Simulation summary

We ran transition-state theory on ωB97M-V//r2SCAN+rVV10 on the reaction [C4H8O]H* + HfCl4 → [C4H8O]HfCl3* + HCl at a full inhibitor layer of butanal (bound by butanal + H* → C4H9O*; 3.0 per nm²) on hydroxylated monoclinic ZrO2(-111), with 4.5 bridging OH per nm² (1.33 nm² cell, gas at 10 Pa) (remark: not checked against measurements; an unconfirmed saddle; the separated products may be too high; with estimated vibrations) and found that its log10 of the net rate per site in s⁻¹, ignoring competing reactions (150 °C) is 4.2, its log10 of the net rate per site in s⁻¹, ignoring competing reactions (250 °C) is 4.1 and its log10 of the net rate per site in s⁻¹, ignoring competing reactions (350 °C) is 4.1.
When the reaction [C6H5S]* + HfCl4 → Cl* + [C6H5S]HfCl3 at a full inhibitor layer of benzenethiol (bound by PhSH → C6H5S* + ½ H2; 5.4 per nm²), less one molecule per cell, on bare Cu(111) (1.48 nm² cell, gas at 10 Pa) is calculated with transition-state theory on r2SCAN+rVV10 (remark: not checked against measurements; from a constrained structure, not a true saddle; the products lie above the transition state; the top may be a constrained point on the way into the layer; with estimated vibrations), the log10 of the net rate per site in s⁻¹, ignoring competing reactions (150 °C) is -6.2, the log10 of the net rate per site in s⁻¹, ignoring competing reactions (250 °C) is -5.0 and the log10 of the net rate per site in s⁻¹, ignoring competing reactions (350 °C) is -4.1.